- orthorhombic K4Sb2O5 (Amm2, No. 38), uniaxial [001] strain of -2.4%: DFT-PBE longest distance from K to its first shell of neighbours 2.930 Å, mean transverse strain 0.450 %
- orthorhombic K2Se3 (Cmc2_1, No. 36): DFT (LDA) longest distance from K to its first shell of neighbours 3.641 Å
- monoclinic RbKDy2S4 (C2/m, No. 12), (001) plane strained biaxially by -1%: DFT-PBE longest distance from K to its first shell of neighbours 3.272 Å, strain normal to the (001) plane 0.527 %
- orthorhombic KScHf2O6 (Amm2, No. 38), P = 2.5 GPa: DFT-PBE longest distance from K to its first shell of neighbours 3.620 Å, change in volume -1.780 %
- orthorhombic K2S3 (Cmc2_1, No. 36), (001) plane strained biaxially by -3%: DFT-PBEsol longest distance from K to its first shell of neighbours 3.720 Å, strain normal to the (001) plane 3.087 %
- monoclinic KLiTa2O6 (C2, No. 5), (010) plane strained biaxially by -1%: DFT-PBEsol longest distance from K to its first shell of neighbours 3.282 Å, strain normal to the (010) plane 0.650 %
- orthorhombic K4Cl3Br (Pmmm, No. 47), (010) plane strained biaxially by -1.2%: DFT (LDA) longest distance from K to its first shell of neighbours 3.749 Å, strain normal to the (010) plane 0.888 %
- monoclinic K2Sn2Se5 (C2/c, No. 15), (010) plane strained biaxially by +2%: DFT-PBEsol longest distance from K to its first shell of neighbours 4.221 Å, strain normal to the (010) plane -2.466 %